Task: estimate the HSE06 result for NpS2 (P4/nmm).
Answer: computed energy gap 0.0 eV

Task: estimate the r2SCAN result for BaSr3Sb2O (I4mm, No. 107).
Answer: volume per atom 32 Å³ per atom